the surface step CH3C(CH)CHC(CH2)CH3* + O* → CH3C(CH)CHC(CH)CH3* + OH* on the (10-15) face of ruthenium was studied in harmonic transition-state theory on RPBE//rev-vdW-DF2, where its log10 k_fwd (s⁻¹ per site, unit coverages) at 200 °C equals -2.2, its log10 k_fwd (s⁻¹ per site, unit coverages) at 300 °C equals 0.4, its log10 k_fwd (s⁻¹ per site, unit coverages) at 400 °C equals 2.3 and its log10 of the reverse rate coefficient in s⁻¹ per surface site at 300 °C, for unit coverages of the reacting species equals 0.2. Within harmonic transition-state theory on RPBE//rev-vdW-DF2, the decomposition of surface-bound SiI2CH3 to surface-bound SiICH3 and iodine adatom on Mo(110) (remark: the saddle is mainly another motion than the bond's breaking; a reactant or product has no intact minimum; further bonds break past the saddle) is found to have a log10 kf(200 °C) in s⁻¹ of 11.3, a log10 kf(300 °C) in s⁻¹ of 11.5 and a log10 kf(400 °C) in s⁻¹ of 11.6.